{"compound": "TlTi3Zr3Hf", "space_group": "P3m1", "method": "OFR2", "average DOS within approximately ±0.4 eV of the Fermi level [states/eV per atom]": 1.155}
{"compound": "ScNiC2", "space_group": "Amm2", "method": "MACE-MPA-0 (machine-learned potential)", "polycrystalline shear modulus in the Voigt-Reuss-Hill approximation [GPa]": 96.32, "E_Hill [GPa]": 241.7, "isotropic Poisson ratio (VRH)": 0.255, "isotropic aggregate VP [km s⁻¹]": 7.693, "S-wave velocity of the polycrystalline material [km s⁻¹]": 4.413, "Debye temperature from elastic constants [K]": 662.0}
{"compound": "ordered Ba0.75Ca0.25O", "space_group": "Cmmm", "method": "hybrid DFT (HSE06)", "computed minimum direct energy gap [eV]": 3.177, "orientationally averaged effective hole mass (harmonic average) [m_0]": 0.894}
{"compound": "K2NiF4-type MnRb2F4", "method": "hybrid DFT (HSE06)", "net magnetization [μB/atom]": 0.71}
{"compound": "NaHSe", "space_group": "Ama2", "method": "M06-HF", "computed VBM–CBM gap [eV]": 8.18}
{"compound": "Ga6NP4As", "space_group": "P3m1", "method": "MACE-MPA-0 (machine-learned potential)", "elastic tensor component C44 [GPa]": 33.22, "isotropic Poisson ratio (VRH)": 0.303, "empirically predicted hardness HV [GPa]": 5.274, "isotropic aggregate VP [km s⁻¹]": 5.298, "S-wave velocity of the polycrystalline material [km s⁻¹]": 2.818, "Debye temperature from elastic constants [K]": 346.2}
{"compound": "Ge2Si3", "space_group": "Imma", "system": "-2% biaxial strain in the (010) plane", "method": "DFT (r2SCAN)", "first-shell Si bond distance (max.) [Å]": 2.387, "strain perpendicular to the (010) plane [%]": 0.989}
{"compound": "PtCrMo2N", "space_group": "P4/mmm", "method": "TPSS", "average DOS within approximately ±0.2 eV of the Fermi level [states/eV per atom]": 0.752, "DOS spin polarization near EF [%]": -3.90, "max. atomic spin moment ms [μ_B]": 1.609}